Simulation summary

HSE06 hybrid DFT predicts that orthorhombic CdCu2SiS2Se2 in Fmm2 has a lattice constant a of 7.897 Å, a lattice constant b of 7.967 Å, a lattice constant c of 10.69 Å, a density of 4.833 g/cm³, a mean distance to the nearest neighbour of 2.283 Å and a shortest distance from Cd to its first shell of neighbours of 2.590 Å.
r2SCAN meta-GGA predicts that triclinic AuCaF5 in P-1 (+0.5% biaxial strain in the (001) plane) has a lattice constant a of 4.311 Å, a lattice constant c of 5.941 Å, a density of 4.615 g/cm³, a mean distance to the nearest neighbour of 1.993 Å, a shortest distance from F to its first shell of neighbours of 1.924 Å and a longest distance from F to its first shell of neighbours of 2.156 Å.
r2SCAN meta-GGA gives cubic Sr2SiGeO6 in Fm-3m a lattice constant a of 7.457 Å, a density of 5.958 g/cm³ and a mean distance to the nearest neighbour of 1.991 Å.
r2SCAN meta-GGA predicts that GaAl3As4 in Pmm2 has a lattice constant a of 4.016 Å, a lattice constant b of 8.032 Å, a lattice constant c of 5.668 Å, a density of 4.090 g/cm³, a mean distance to the nearest neighbour of 2.457 Å and a mean distance from As to its 4 nearest neighbours of 2.458 Å.
r2SCAN meta-GGA gives rhombohedral CdAuNiSr in R3m (+1.5% biaxial strain in the (11-20) plane) a lattice constant a of 4.576 Å, a lattice constant c of 15.98 Å, a density of 7.952 g/cm³, a mean distance to the nearest neighbour of 2.726 Å, a shortest distance from Sr to its first shell of neighbours of 2.962 Å and a longest distance from Sr to its first shell of neighbours of 3.609 Å.
r2SCAN meta-GGA predicts that orthorhombic Al3GaP3As in Pmm2 has a lattice constant a of 3.906 Å, a lattice constant b of 3.906 Å, a lattice constant c of 11.04 Å, a density of 3.142 g/cm³ and a mean distance to the nearest neighbour of 2.384 Å.
r2SCAN meta-GGA predicts that tetragonal Al4InN5 in I-4 has a lattice constant a of 7.079 Å, a lattice constant c of 4.500 Å, a density of 4.311 g/cm³ and a mean distance to the nearest neighbour of 1.916 Å.
DFT (PBEsol) predicts that triclinic VNbCuO6 in P1 has a lattice constant a of 3.713 Å, a lattice constant b of 4.982 Å, a lattice constant c of 6.835 Å, a density of 4.217 g/cm³ and a mean distance to the nearest neighbour of 1.793 Å.
r2SCAN meta-GGA gives rhombohedral Au3Na2KSbP in R3m a lattice constant a of 5.884 Å, a lattice constant c of 20.01 Å, a density of 6.882 g/cm³, a mean distance to the nearest neighbour of 2.758 Å, a shortest distance from Sb to its first shell of neighbours of 2.709 Å and a longest distance from Sb to its first shell of neighbours of 2.709 Å.
DFT (PBEsol) gives tetragonal Mn2BaPAs in I4mm a lattice constant a of 3.789 Å, a lattice constant c of 12.92 Å, a density of 6.324 g/cm³ and a mean distance to the nearest neighbour of 2.476 Å.
r2SCAN meta-GGA predicts that orthorhombic ZnCd3Te4 in Amm2 has a lattice constant a of 4.550 Å, a lattice constant b of 9.121 Å, a lattice constant c of 12.92 Å, a density of 5.656 g/cm³, a mean distance to the nearest neighbour of 2.747 Å and a mean distance from Cd to its 4 nearest neighbours of 2.826 Å.
r2SCAN meta-GGA gives orthorhombic Zn2Cd2S3Se in Cmm2 (+1.2% uniaxial strain along [010]) a lattice constant a of 7.982 Å, a lattice constant b of 8.130 Å, a lattice constant c of 5.722 Å, a density of 4.747 g/cm³, a mean distance to the nearest neighbour of 2.420 Å and a shortest distance from Zn to its first shell of neighbours of 2.362 Å.